First-principles data

At the DFT (r2SCAN) level, rhombohedral YGd (space group R-3m) (cell parameters taken from LaY) shows a mean density of states in a window of roughly ±0.2 eV centred on EF of 1.074 states/eV per atom, a Fermi velocity averaged over the Fermi surface of 3.198 10⁵ m/s, a spin polarization around the Fermi energy of 49.47 % and a maximum site-projected spin moment of 7.216 Bohr magnetons.

At the DFT-PBEsol level, tetragonal NiCoFe2 (space group I-4m2) ([110] axis strained uniaxially by +1.2%) shows a mean density of states in a window of roughly ±0.2 eV centred on EF of 0.893 states/eV per atom, a Fermi velocity averaged over the Fermi surface of 2.825 10⁵ m/s, a spin polarization around the Fermi energy of -47.21 %, a maximum site-projected spin moment of 2.542 Bohr magnetons, a strain energy of 1.121 meV per atom and a σ (uniaxial, tension positive) of 2.967 GPa.

According to TPSS, rhombohedral NiIrNb2Si2 (space group R-3m) has a mean density of states in a window of roughly ±0.2 eV centred on EF of 0.415 states/eV per atom.

At the PBE+D3(BJ) level, rhombohedral Al2MgAs2 (space group R-3m) shows a mean density of states in a window of roughly ±0.2 eV centred on EF of 0.051 states/eV per atom, a polycrystalline shear modulus in the Voigt-Reuss-Hill approximation of 37.88 GPa, a Hill Young's modulus EH of 94.98 GPa, a second-order elastic constant C11 of 125.2 GPa, a second-order elastic constant C12 of 33.01 GPa and a second-order elastic constant C13 of 33.77 GPa.

According to DFT (r2SCAN), hexagonal hafnium diboride has a mean density of states in a window of roughly ±0.2 eV centred on EF of 0.095 states/eV per atom.

According to DFT (LDA), rhombohedral WTiC2 (space group R-3m) (cell parameters taken from ZrWC2) has a mean density of states in a window of roughly ±0.2 eV centred on EF of 0.366 states/eV per atom and a Fermi velocity averaged over the Fermi surface of 5.229 10⁵ m/s.

According to DFT-PBE, tetragonal TaLaTe (space group P4/nmm) (under 8 GPa) has a mean density of states in a window of roughly ±0.2 eV centred on EF of 1.441 states/eV per atom.

According to DFT-PBEsol, trigonal NbSiC2 (space group P3m1) has a mean density of states in a window of roughly ±0.2 eV centred on EF of 0.586 states/eV per atom and a Fermi velocity averaged over the Fermi surface of 3.060 10⁵ m/s.